Relaxed structures from a DFT study of these cases:
- TaCl5 adsorbed on a full inhibitor layer of (dimethylamino)trimethylsilane (bound by SiMe3(NMe2) → SiC5H14N* + ½ H2; 1.9 per nm²) on bare Ru(0001)
- the reaction TaCl5 → TaCl4* + Cl* at a full inhibitor layer of (dimethylamino)trimethylsilane (bound by SiMe3(NMe2) → SiC5H14N* + ½ H2; 1.9 per nm²) on bare Ru(0001)
- the reaction TaCl5 → TaCl5* (between the inhibitors) at a full inhibitor layer of (dimethylamino)trimethylsilane (bound by SiMe3(NMe2) → SiC5H14N* + ½ H2; 1.9 per nm²) on bare Ru(0001)
- TaCl5 adsorbed on a full inhibitor layer of (dimethylamino)trimethylsilane (bound by SiMe3(NMe2) → SiC5H14N* + ½ H2; 1.9 per nm²), less one molecule per cell, on bare Ru(0001)
- the reaction TaCl5 → TaCl4* + Cl* at a full inhibitor layer of (dimethylamino)trimethylsilane (bound by SiMe3(NMe2) → SiC5H14N* + ½ H2; 1.9 per nm²), less one molecule per cell, on bare Ru(0001)

They can include metastable forms and reference structures, such as a clean host or a free molecule. Learned potentials proposed many of the starting structures, and made any amorphous part.

A slab (C15Cl5H42N3Ru100Si3Ta), relaxed in r2SCAN+rVV10 with the first 50 atoms held:
169
Lattice="13.485 0 0 -6.7425 11.6784 0 0 0 27.5" pbc="T T F"
Ru 0 1.557 6
Ru 2.697 1.557 6
Ru 5.394 1.557 6
Ru 8.091 1.557 6
Ru 10.788 1.557 6
Ru -1.349 3.893 6
Ru 1.348 3.893 6
Ru 4.045 3.893 6
Ru 6.742 3.893 6
Ru 9.439 3.893 6
Ru -2.697 6.229 6
Ru 0 6.229 6
Ru 2.697 6.229 6
Ru 5.394 6.229 6
Ru 8.091 6.229 6
Ru -4.046 8.564 6
Ru -1.349 8.564 6
Ru 1.348 8.564 6
Ru 4.045 8.564 6
Ru 6.742 8.564 6
Ru -5.394 10.9 6
Ru -2.697 10.9 6
Ru 0 10.9 6
Ru 2.697 10.9 6
Ru 5.394 10.9 6
Ru 1.348 0.779 8.126
Ru 4.045 0.779 8.126
Ru 6.742 0.779 8.126
Ru 9.439 0.779 8.126
Ru 12.136 0.779 8.126
Ru 0 3.114 8.126
Ru 2.697 3.114 8.126
Ru 5.394 3.114 8.126
Ru 8.091 3.114 8.126
Ru 10.788 3.114 8.126
Ru -1.349 5.45 8.126
Ru 1.348 5.45 8.126
Ru 4.045 5.45 8.126
Ru 6.742 5.45 8.126
Ru 9.439 5.45 8.126
Ru -2.697 7.786 8.126
Ru 0 7.786 8.126
Ru 2.697 7.786 8.126
Ru 5.394 7.786 8.126
Ru 8.091 7.786 8.126
Ru -4.046 10.121 8.126
Ru -1.349 10.121 8.126
Ru 1.348 10.121 8.126
Ru 4.045 10.121 8.126
Ru 6.742 10.121 8.126
Ru 0.004 1.568 10.248
Ru 2.695 1.564 10.25
Ru 10.784 1.554 10.25
Ru 9.443 3.891 10.25
Ru 8.079 6.228 10.248
Ru 4.035 8.565 10.249
Ru 0.009 10.89 10.249
Ru 5.396 1.565 10.252
Ru 8.09 1.562 10.25
Ru -1.336 3.892 10.256
Ru 1.345 3.889 10.264
Ru 4.051 3.902 10.25
Ru 6.739 3.903 10.255
Ru -2.692 6.223 10.253
Ru 0.004 6.22 10.251
Ru 2.696 6.228 10.26
Ru 5.4 6.225 10.265
Ru -4.058 8.556 10.253
Ru -1.342 8.56 10.251
Ru 1.346 8.571 10.265
Ru 6.736 8.561 10.251
Ru -5.395 10.914 10.253
Ru -2.684 10.893 10.253
Ru 2.69 10.89 10.256
Ru 5.386 10.898 10.253
Ru 1.338 0.743 12.327
Ru 4.061 0.792 12.281
Ru 6.737 0.819 12.275
Ru 9.46 0.794 12.289
Ru 12.105 0.754 12.273
Ru 2.728 3.128 12.317
Ru 5.4 3.095 12.288
Ru 8.099 3.088 12.29
Ru 10.765 3.122 12.289
Ru 9.479 5.433 12.273
Ru -1.367 5.454 12.288
Ru 1.372 5.466 12.293
Ru 4.018 5.461 12.293
Ru -2.691 7.767 12.283
Ru 0.003 7.754 12.318
Ru 2.705 7.757 12.291
Ru 5.369 7.799 12.316
Ru 8.13 7.791 12.329
Ru -4.045 10.122 12.278
Ru -1.373 10.149 12.329
Ru 4.061 10.133 12.288
Ru 6.726 10.126 12.283
Ru -0.017 3.1 12.391
Ru 6.766 5.439 12.391
Ru 1.347 10.144 12.393
C 1.219 0.286 14.416
H 2.946 3.533 14.426
H 0.246 7.35 14.415
H 4.91 7.796 14.429
C 8.583 7.905 14.419
C -1.696 10.473 14.42
H 9.184 0.415 14.647
H 11.233 3.065 14.642
H 7.905 3.512 14.641
N -0.131 2.996 14.662
N 6.908 5.386 14.662
H -3.933 7.461 14.698
N 1.324 10.289 14.663
H -6.389 11.343 14.696
H -1.798 11.533 14.703
H 7.426 0.636 14.812
H 11.918 1.43 14.804
H 5.547 3.785 14.846
H 8.981 4.921 14.809
H -4.893 8.946 14.779
H 3.392 9.917 14.848
H -2.601 9.958 14.779
H -4.623 11.44 14.775
H 0.929 4.824 14.876
H -0.84 4.973 14.852
H 4.795 5.393 14.87
H 2.381 8.458 14.869
C 8.27 0.004 15.108
C 12.044 2.477 15.103
C 8.009 4.508 15.104
H 3.631 2.106 15.232
C -0.002 4.363 15.211
C 5.658 4.815 15.207
H -1.324 7.471 15.237
C 2.445 9.494 15.207
Si 1.18 1.903 15.312
C 2.801 2.818 15.264
Si 7.201 7.066 15.315
C -0.293 7.834 15.259
C 5.599 8.015 15.273
H 5.804 9.089 15.254
Si -0.276 9.696 15.312
H 0.198 7.422 16.147
H 8.392 0.052 16.199
H 11.938 2.556 16.193
H 2.915 3.44 16.159
H 7.991 4.375 16.194
H 5.001 7.794 16.163
H -0.022 4.359 16.31
H 5.668 4.798 16.306
H 2.454 9.509 16.306
Cl 2.702 6.221 16.583
C 0.794 1.632 17.132
C 7.628 6.863 17.135
C -0.316 10.156 17.135
H -0.073 0.989 17.295
H 8.616 6.428 17.296
H -0.44 11.228 17.302
H 1.655 1.134 17.588
H 7.634 7.856 17.593
H -1.177 9.657 17.59
H 0.638 2.564 17.684
H 6.897 6.264 17.686
H 0.57 9.825 17.684
Cl 4.041 4.365 18.902
Cl 0.428 5.988 18.902
Cl 3.642 8.305 18.904
Ta 2.703 6.219 18.95
Cl 2.701 6.218 21.269

A slab (C15Cl5H42N3Ru100Si3Ta), relaxed in r2SCAN+rVV10 with the first 50 atoms held:
169
Lattice="13.485 0 0 -6.7425 11.6784 0 0 0 27.5" pbc="T T F"
Ru 0 1.557 6
Ru 2.697 1.557 6
Ru 5.394 1.557 6
Ru 8.091 1.557 6
Ru 10.788 1.557 6
Ru -1.349 3.893 6
Ru 1.348 3.893 6
Ru 4.045 3.893 6
Ru 6.742 3.893 6
Ru 9.439 3.893 6
Ru -2.697 6.229 6
Ru 0 6.229 6
Ru 2.697 6.229 6
Ru 5.394 6.229 6
Ru 8.091 6.229 6
Ru -4.046 8.564 6
Ru -1.349 8.564 6
Ru 1.348 8.564 6
Ru 4.045 8.564 6
Ru 6.742 8.564 6
Ru -5.394 10.9 6
Ru -2.697 10.9 6
Ru 0 10.9 6
Ru 2.697 10.9 6
Ru 5.394 10.9 6
Ru 1.348 0.779 8.126
Ru 4.045 0.779 8.126
Ru 6.742 0.779 8.126
Ru 9.439 0.779 8.126
Ru 12.136 0.779 8.126
Ru 0 3.114 8.126
Ru 2.697 3.114 8.126
Ru 5.394 3.114 8.126
Ru 8.091 3.114 8.126
Ru 10.788 3.114 8.126
Ru -1.349 5.45 8.126
Ru 1.348 5.45 8.126
Ru 4.045 5.45 8.126
Ru 6.742 5.45 8.126
Ru 9.439 5.45 8.126
Ru -2.697 7.786 8.126
Ru 0 7.786 8.126
Ru 2.697 7.786 8.126
Ru 5.394 7.786 8.126
Ru 8.091 7.786 8.126
Ru -4.046 10.121 8.126
Ru -1.349 10.121 8.126
Ru 1.348 10.121 8.126
Ru 4.045 10.121 8.126
Ru 6.742 10.121 8.126
Ru 0.008 1.568 10.25
Ru 2.694 1.566 10.238
Ru 5.397 1.57 10.245
Ru 8.096 1.559 10.25
Ru -2.687 6.22 10.246
Ru -1.338 8.56 10.239
Ru 6.734 8.559 10.24
Ru 5.384 10.895 10.246
Ru 10.783 1.56 10.252
Ru -1.339 3.888 10.254
Ru 1.348 3.886 10.261
Ru 4.046 3.893 10.25
Ru 6.742 3.903 10.256
Ru 9.44 3.889 10.251
Ru 0 6.228 10.252
Ru 2.698 6.227 10.261
Ru 5.402 6.231 10.263
Ru 8.078 6.23 10.251
Ru -4.058 8.57 10.254
Ru 1.342 8.569 10.262
Ru 4.044 8.566 10.252
Ru -5.382 10.908 10.253
Ru -2.696 10.885 10.253
Ru 0.007 10.888 10.25
Ru 2.688 10.894 10.255
Ru 12.131 0.746 12.294
Ru 1.305 0.756 12.336
Ru 4.042 0.768 12.3
Ru 6.72 0.8 12.294
Ru 9.448 0.804 12.294
Ru 2.721 3.118 12.293
Ru 5.36 3.131 12.286
Ru 8.112 3.093 12.293
Ru 10.762 3.108 12.293
Ru 4.029 5.445 12.296
Ru -1.317 5.466 12.287
Ru 1.356 5.47 12.296
Ru 9.472 5.459 12.294
Ru -2.697 7.797 12.301
Ru -0.006 7.763 12.295
Ru 2.713 7.769 12.296
Ru 5.375 7.803 12.295
Ru 8.138 7.757 12.337
Ru -4.046 10.12 12.3
Ru 4.048 10.088 12.287
Ru 6.757 10.117 12.302
Ru -1.347 10.171 12.336
Ru 0.006 3.145 12.408
Ru 6.712 5.438 12.413
Ru 1.375 10.096 12.413
C 0.046 0.233 14.028
C 9.216 6.926 14.037
C -1.171 11.531 14.021
H 6.343 0.721 14.147
H 12.393 0.464 14.15
H 9.591 5.829 14.155
H 4.656 0.308 14.461
H -3.421 7.496 14.475
H 6.853 10.891 14.468
N 0.014 3.112 14.711
N 6.767 5.429 14.734
N 1.334 10.116 14.726
H 11.425 2.643 14.849
H 6.603 3.327 14.809
H 8.273 3.923 14.827
H -1.674 4.375 14.823
H 3.266 10.959 14.829
H 8.697 0.473 14.851
H 1.909 4.068 14.899
H 0.511 5.157 14.928
H 6.155 8.6 14.933
H 2.853 8.661 14.93
H 3.039 1.989 14.959
H 4.773 4.768 14.968
H 4.962 6.528 14.985
H 1.21 8.002 14.954
H -1.148 8.053 14.966
C -1.353 3.4 15.209
C 7.26 4.112 15.201
C 2.261 11.165 15.215
Si 0.602 1.486 15.303
C 0.885 4.18 15.26
C 5.412 5.59 15.313
Si 7.85 6.78 15.305
C 1.83 8.835 15.287
Si -0.374 10.421 15.301
C 2.413 1.541 15.735
C 6.86 8.305 15.715
C -1.248 8.833 15.725
H -2.315 9.064 15.819
H 7.568 9.131 15.845
H 2.75 0.508 15.873
H -1.378 3.432 16.304
H 7.263 4.053 16.296
H 2.301 11.178 16.311
H 0.882 4.155 16.357
H 5.449 5.563 16.411
H 1.842 8.867 16.384
H 6.856 0.735 16.748
H 2.562 2.077 16.678
H 6.32 8.172 16.657
H -0.898 8.453 16.689
H 12.117 0.922 16.753
H 9.333 5.41 16.803
C -0.296 1.074 16.897
C 8.651 6.255 16.92
C -0.298 11.411 16.891
H 0.118 0.138 17.286
H 9.242 7.096 17.297
H -1.32 11.528 17.265
Cl 2.804 6.273 17.466
H -0.154 1.835 17.668
H 7.922 6.001 17.694
H 0.275 10.909 17.674
Cl -1.005 5.798 18.295
Ta 1.142 6.08 19.033
Cl 0.854 8.412 18.99
Cl 1.457 3.75 19.052
Cl 1.604 6.168 21.255

A slab (C15H42N3Ru100Si3), relaxed in r2SCAN+rVV10 with the first 50 atoms held:
163
Lattice="13.485 0 0 -6.7425 11.6784 0 0 0 25" pbc="T T F"
Ru 0 1.557 6
Ru 2.697 1.557 6
Ru 5.394 1.557 6
Ru 8.091 1.557 6
Ru 10.788 1.557 6
Ru -1.349 3.893 6
Ru 1.348 3.893 6
Ru 4.045 3.893 6
Ru 6.742 3.893 6
Ru 9.439 3.893 6
Ru -2.697 6.229 6
Ru 0 6.229 6
Ru 2.697 6.229 6
Ru 5.394 6.229 6
Ru 8.091 6.229 6
Ru -4.046 8.564 6
Ru -1.349 8.564 6
Ru 1.348 8.564 6
Ru 4.045 8.564 6
Ru 6.742 8.564 6
Ru -5.394 10.9 6
Ru -2.697 10.9 6
Ru 0 10.9 6
Ru 2.697 10.9 6
Ru 5.394 10.9 6
Ru 1.348 0.779 8.126
Ru 4.045 0.779 8.126
Ru 6.742 0.779 8.126
Ru 9.439 0.779 8.126
Ru 12.136 0.779 8.126
Ru 0 3.114 8.126
Ru 2.697 3.114 8.126
Ru 5.394 3.114 8.126
Ru 8.091 3.114 8.126
Ru 10.788 3.114 8.126
Ru -1.349 5.45 8.126
Ru 1.348 5.45 8.126
Ru 4.045 5.45 8.126
Ru 6.742 5.45 8.126
Ru 9.439 5.45 8.126
Ru -2.697 7.786 8.126
Ru 0 7.786 8.126
Ru 2.697 7.786 8.126
Ru 5.394 7.786 8.126
Ru 8.091 7.786 8.126
Ru -4.046 10.121 8.126
Ru -1.349 10.121 8.126
Ru 1.348 10.121 8.126
Ru 4.045 10.121 8.126
Ru 6.742 10.121 8.126
Ru 2.694 1.566 10.239
Ru 5.398 1.569 10.245
Ru 8.096 1.558 10.25
Ru 4.047 3.892 10.249
Ru -2.687 6.22 10.246
Ru -0.001 6.228 10.25
Ru -1.338 8.56 10.239
Ru 4.045 8.567 10.249
Ru 6.734 8.559 10.24
Ru 5.384 10.895 10.245
Ru 0.009 1.568 10.251
Ru 10.783 1.56 10.251
Ru -1.338 3.887 10.254
Ru 1.348 3.885 10.26
Ru 6.742 3.903 10.255
Ru 9.44 3.889 10.25
Ru 2.697 6.227 10.256
Ru 5.402 6.232 10.261
Ru 8.078 6.23 10.251
Ru -4.058 8.57 10.253
Ru 1.342 8.569 10.26
Ru -5.382 10.908 10.252
Ru -2.696 10.885 10.252
Ru 0.006 10.887 10.251
Ru 2.688 10.894 10.254
Ru 12.129 0.75 12.297
Ru 1.307 0.758 12.339
Ru 4.04 0.769 12.3
Ru 6.724 0.8 12.297
Ru 9.448 0.805 12.293
Ru 2.722 3.119 12.294
Ru 5.36 3.13 12.286
Ru 8.112 3.092 12.293
Ru 10.761 3.108 12.292
Ru 4.027 5.444 12.293
Ru -1.316 5.467 12.288
Ru 1.357 5.472 12.294
Ru 9.47 5.456 12.296
Ru -2.695 7.798 12.3
Ru -0.005 7.76 12.295
Ru 2.715 7.767 12.293
Ru 5.373 7.804 12.294
Ru 8.136 7.759 12.338
Ru -4.045 10.12 12.3
Ru 4.049 10.088 12.287
Ru 6.758 10.114 12.301
Ru -1.346 10.168 12.338
Ru 0.009 3.149 12.409
Ru 6.708 5.439 12.41
Ru 1.379 10.092 12.41
C 0.043 0.241 14.035
C 9.206 6.923 14.04
C -1.158 11.522 14.032
H 12.389 0.468 14.153
H 6.352 0.716 14.152
H 9.58 5.825 14.158
H 4.666 0.295 14.467
H -3.43 7.494 14.475
H 6.853 10.897 14.471
N 0.022 3.119 14.749
N 6.744 5.444 14.75
N 1.346 10.101 14.75
H 6.57 3.344 14.826
H 8.239 3.933 14.848
H -1.674 4.365 14.838
H 3.273 10.948 14.842
H 8.703 0.456 14.865
H 11.438 2.635 14.869
H 1.91 4.074 14.944
H 0.515 5.159 14.937
H 6.147 8.626 14.934
H 2.865 8.65 14.938
H 3.058 1.984 14.956
H 4.748 4.798 14.953
H 4.946 6.554 14.967
H -1.141 8.031 14.963
H 1.225 7.991 14.956
C -1.349 3.396 15.233
C 7.227 4.127 15.221
C 2.27 11.151 15.234
Si 0.615 1.487 15.294
C 0.884 4.191 15.295
C 5.384 5.616 15.309
Si 7.834 6.793 15.293
C 1.843 8.82 15.3
Si -0.365 10.402 15.292
C 2.429 1.532 15.727
C 6.856 8.326 15.71
C -1.234 8.809 15.724
H -2.301 9.039 15.825
H 7.571 9.148 15.833
H 2.761 0.496 15.852
H -1.386 3.43 16.33
H 7.227 4.07 16.318
H 2.314 11.17 16.331
H 0.865 4.192 16.396
H 5.404 5.594 16.41
H 1.858 8.842 16.401
H 2.586 2.054 16.676
H 6.325 8.197 16.659
H -0.88 8.423 16.685
H 6.863 0.689 16.786
H 12.156 0.926 16.788
H 9.306 5.429 16.811
C -0.254 1.073 16.914
C 8.625 6.275 16.924
C -0.294 11.365 16.911
H 0.162 0.136 17.297
H 9.212 7.118 17.301
H -1.316 11.478 17.286
H -0.103 1.834 17.685
H 7.89 6.022 17.693
H 0.282 10.852 17.688

A slab (C15Cl5H42N3Ru100Si3Ta, net moment 0.5 μB), relaxed in r2SCAN+rVV10 with the first 50 atoms held:
169
Lattice="13.485 0 0 -6.7425 11.6784 0 0 0 27.5" pbc="T T F"
Ru 0 1.557 6
Ru 2.697 1.557 6
Ru 5.394 1.557 6
Ru 8.091 1.557 6
Ru 10.788 1.557 6
Ru -1.349 3.893 6
Ru 1.348 3.893 6
Ru 4.045 3.893 6
Ru 6.742 3.893 6
Ru 9.439 3.893 6
Ru -2.697 6.229 6
Ru 0 6.229 6
Ru 2.697 6.229 6
Ru 5.394 6.229 6
Ru 8.091 6.229 6
Ru -4.046 8.564 6
Ru -1.349 8.564 6
Ru 1.348 8.564 6
Ru 4.045 8.564 6
Ru 6.742 8.564 6
Ru -5.394 10.9 6
Ru -2.697 10.9 6
Ru 0 10.9 6
Ru 2.697 10.9 6
Ru 5.394 10.9 6
Ru 1.348 0.779 8.126
Ru 4.045 0.779 8.126
Ru 6.742 0.779 8.126
Ru 9.439 0.779 8.126
Ru 12.136 0.779 8.126
Ru 0 3.114 8.126
Ru 2.697 3.114 8.126
Ru 5.394 3.114 8.126
Ru 8.091 3.114 8.126
Ru 10.788 3.114 8.126
Ru -1.349 5.45 8.126
Ru 1.348 5.45 8.126
Ru 4.045 5.45 8.126
Ru 6.742 5.45 8.126
Ru 9.439 5.45 8.126
Ru -2.697 7.786 8.126
Ru 0 7.786 8.126
Ru 2.697 7.786 8.126
Ru 5.394 7.786 8.126
Ru 8.091 7.786 8.126
Ru -4.046 10.121 8.126
Ru -1.349 10.121 8.126
Ru 1.348 10.121 8.126
Ru 4.045 10.121 8.126
Ru 6.742 10.121 8.126
Ru 0.008 1.568 10.25
Ru 2.694 1.566 10.237
Ru 5.397 1.57 10.245
Ru 8.096 1.559 10.25
Ru -2.687 6.22 10.246
Ru -1.338 8.56 10.239
Ru 6.734 8.559 10.24
Ru 5.383 10.894 10.246
Ru 10.783 1.56 10.252
Ru -1.339 3.887 10.254
Ru 1.348 3.886 10.261
Ru 4.046 3.893 10.25
Ru 6.742 3.903 10.255
Ru 9.44 3.889 10.251
Ru 0 6.227 10.252
Ru 2.697 6.227 10.261
Ru 5.402 6.232 10.263
Ru 8.078 6.23 10.251
Ru -4.058 8.569 10.254
Ru 1.342 8.569 10.262
Ru 4.044 8.566 10.252
Ru -5.383 10.908 10.253
Ru -2.696 10.885 10.253
Ru 0.007 10.887 10.25
Ru 2.688 10.894 10.255
Ru 12.131 0.747 12.293
Ru 1.306 0.756 12.335
Ru 4.042 0.768 12.3
Ru 6.72 0.801 12.294
Ru 9.448 0.804 12.293
Ru 2.721 3.117 12.293
Ru 5.361 3.131 12.286
Ru 8.112 3.093 12.293
Ru 10.762 3.108 12.293
Ru 4.03 5.445 12.296
Ru -1.317 5.465 12.287
Ru 1.356 5.469 12.296
Ru 9.471 5.459 12.294
Ru -2.697 7.797 12.301
Ru -0.006 7.763 12.295
Ru 2.713 7.769 12.296
Ru 5.375 7.803 12.295
Ru 8.138 7.758 12.337
Ru -4.046 10.12 12.299
Ru 4.048 10.088 12.287
Ru 6.757 10.116 12.302
Ru -1.347 10.171 12.335
Ru 0.007 3.144 12.407
Ru 6.712 5.438 12.412
Ru 1.375 10.096 12.412
C 0.046 0.232 14.026
C 9.216 6.926 14.035
C -1.17 11.531 14.019
H 12.393 0.463 14.149
H 6.343 0.721 14.146
H 9.59 5.829 14.155
H 4.657 0.308 14.46
H -3.421 7.494 14.475
H 6.853 10.891 14.467
N 0.015 3.112 14.706
N 6.766 5.429 14.731
N 1.334 10.115 14.721
H 8.699 0.472 14.848
H 11.425 2.646 14.845
H 6.599 3.327 14.806
H 8.27 3.922 14.824
H -1.671 4.378 14.82
H 3.267 10.956 14.826
H 1.911 4.065 14.897
H 0.514 5.156 14.924
H 6.156 8.6 14.93
H 2.851 8.657 14.926
H 3.038 1.988 14.957
H 4.771 4.77 14.965
H 4.961 6.53 14.983
H 1.207 8.001 14.952
H -1.15 8.053 14.964
C -1.352 3.402 15.204
C 7.258 4.111 15.197
C 2.262 11.162 15.211
Si 0.601 1.486 15.301
C 0.888 4.179 15.257
C 5.41 5.591 15.31
Si 7.85 6.78 15.305
C 1.829 8.833 15.283
Si -0.373 10.42 15.3
C 2.412 1.541 15.733
C 6.86 8.305 15.712
C -1.248 8.834 15.723
H -2.315 9.066 15.817
H 7.569 9.13 15.843
H 2.749 0.508 15.872
H -1.376 3.434 16.3
H 7.261 4.053 16.293
H 2.301 11.175 16.307
H 0.883 4.155 16.352
H 5.447 5.563 16.407
H 1.842 8.864 16.38
H 6.856 0.737 16.744
H 12.115 0.922 16.748
H 2.56 2.078 16.675
H 6.32 8.173 16.654
H -0.899 8.452 16.686
H 9.334 5.407 16.8
C -0.298 1.075 16.893
C 8.652 6.252 16.917
C -0.296 11.413 16.888
H 0.116 0.14 17.283
H 9.244 7.092 17.296
H -1.317 11.529 17.264
Cl 2.8 6.28 17.441
H -0.157 1.836 17.663
H 7.923 5.998 17.692
H 0.278 10.911 17.67
Cl -0.984 5.814 18.252
Cl 1.463 3.754 19.041
Ta 1.153 6.092 19.039
Cl 0.862 8.431 18.977
Cl 1.624 6.183 21.258

A slab (C15Cl5H42N3Ru100Si3Ta), relaxed in r2SCAN+rVV10 with the first 50 atoms held:
169
Lattice="13.485 0 0 -6.7425 11.6784 0 0 0 27.5" pbc="T T F"
Ru 0 1.557 6
Ru 2.697 1.557 6
Ru 5.394 1.557 6
Ru 8.091 1.557 6
Ru 10.788 1.557 6
Ru -1.349 3.893 6
Ru 1.348 3.893 6
Ru 4.045 3.893 6
Ru 6.742 3.893 6
Ru 9.439 3.893 6
Ru -2.697 6.229 6
Ru 0 6.229 6
Ru 2.697 6.229 6
Ru 5.394 6.229 6
Ru 8.091 6.229 6
Ru -4.046 8.564 6
Ru -1.349 8.564 6
Ru 1.348 8.564 6
Ru 4.045 8.564 6
Ru 6.742 8.564 6
Ru -5.394 10.9 6
Ru -2.697 10.9 6
Ru 0 10.9 6
Ru 2.697 10.9 6
Ru 5.394 10.9 6
Ru 1.348 0.779 8.126
Ru 4.045 0.779 8.126
Ru 6.742 0.779 8.126
Ru 9.439 0.779 8.126
Ru 12.136 0.779 8.126
Ru 0 3.114 8.126
Ru 2.697 3.114 8.126
Ru 5.394 3.114 8.126
Ru 8.091 3.114 8.126
Ru 10.788 3.114 8.126
Ru -1.349 5.45 8.126
Ru 1.348 5.45 8.126
Ru 4.045 5.45 8.126
Ru 6.742 5.45 8.126
Ru 9.439 5.45 8.126
Ru -2.697 7.786 8.126
Ru 0 7.786 8.126
Ru 2.697 7.786 8.126
Ru 5.394 7.786 8.126
Ru 8.091 7.786 8.126
Ru -4.046 10.121 8.126
Ru -1.349 10.121 8.126
Ru 1.348 10.121 8.126
Ru 4.045 10.121 8.126
Ru 6.742 10.121 8.126
Ru 5.411 1.546 10.249
Ru 8.1 1.55 10.25
Ru 2.694 1.564 10.234
Ru 6.748 3.901 10.245
Ru -2.702 6.208 10.224
Ru 0 6.229 10.247
Ru -4.069 8.564 10.244
Ru -1.323 8.568 10.175
Ru 4.03 8.556 10.23
Ru 6.752 8.562 10.248
Ru -2.704 10.903 10.236
Ru 0.01 1.563 10.26
Ru 10.77 1.56 10.275
Ru -1.363 3.885 10.267
Ru 1.355 3.892 10.252
Ru 4.044 3.896 10.262
Ru 9.447 3.895 10.256
Ru 2.699 6.219 10.255
Ru 5.396 6.221 10.251
Ru 8.102 6.241 10.295
Ru 1.347 8.554 10.276
Ru -5.394 10.91 10.265
Ru 0.009 10.897 10.253
Ru 2.691 10.907 10.283
Ru 5.376 10.898 10.252
Ru -2.692 7.793 12.197
Ru 4.031 0.819 12.276
Ru 6.702 0.795 12.309
Ru 12.15 0.791 12.303
Ru 0.013 3.147 12.307
Ru 2.675 3.102 12.29
Ru 5.389 3.083 12.275
Ru 8.085 3.123 12.265
Ru 10.801 3.115 12.294
Ru -1.304 5.437 12.316
Ru 1.361 5.432 12.285
Ru 6.743 5.433 12.285
Ru -0.011 7.751 12.306
Ru 2.735 7.765 12.342
Ru 5.36 7.805 12.267
Ru -1.382 10.109 12.278
Ru 1.328 10.115 12.314
Ru 4.016 10.09 12.295
Ru -4.009 10.16 12.324
Ru 6.74 10.153 12.286
Ru 1.286 0.781 12.374
Ru 9.394 0.785 12.413
Ru 4.057 5.41 12.401
Ru 9.423 5.425 12.422
Ru 8.056 7.793 12.457
C 0.109 0.118 14.043
H 5.107 8.089 14.15
C 3.965 8.218 14.075
H 12.516 0.507 14.162
H 6.74 10.675 14.224
C 6.127 1.114 14.327
H 1.246 9.545 14.366
Cl -1.109 6.794 14.475
Ta -3.532 7.579 14.498
H 3.838 9.226 14.513
Cl -2.714 9.984 14.465
H 8.354 2.885 14.592
H 6.185 4.404 14.606
H 5.174 0.673 14.657
N 9.103 0.909 14.739
H 6.113 2.164 14.661
H 10.127 2.75 14.75
H 0.409 3.221 14.703
N 4.315 5.383 14.716
H 6.291 6.177 14.699
H 4.179 3.298 14.945
Cl 9.389 5.304 14.896
Cl 7.68 8.244 14.862
H 2.625 4.133 15.017
H 1.314 5.96 15.014
H 2.783 1.614 15.069
C 9.169 2.333 15.084
C 5.748 5.302 15.063
H 3.586 10.911 15.142
Si 7.485 0.267 15.266
C 3.672 4.194 15.31
C 0.868 10.086 15.262
H 11.103 0.811 15.389
H -1.1 3.837 15.405
Si 3.575 6.914 15.354
C 10.178 0.246 15.506
H -0.104 9.641 15.487
C -0.162 3.316 15.641
Si 0.615 0.674 15.816
C 1.814 6.552 15.784
H 1.242 7.472 15.901
C 2.422 1.114 15.971
H 3.02 0.213 16.115
H 5.902 5.239 16.148
H 1.556 9.805 16.068
N -0.404 2.016 16.227
H 9.082 2.5 16.167
H 0.421 3.973 16.306
H 3.745 4.207 16.408
H 9.941 0.216 16.578
H 1.762 6.004 16.729
H 2.579 1.769 16.834
H 5.488 7.668 16.81
H 7.639 10.122 16.816
C 4.441 7.391 16.949
Cl -3.109 7.886 16.877
H 5.943 10.598 16.916
C 6.97 10.964 17.004
C 7.241 0.704 17.082
H 7.082 1.772 17.241
H 11.403 2.667 17.305
H 6.329 0.192 17.406
H 3.924 8.259 17.372
C -1.141 2.126 17.47
H 8.044 0.374 17.746
H 4.393 6.598 17.7
H 12.1 1.143 17.87
H -6.353 11.28 18.038
H -0.582 2.68 18.24
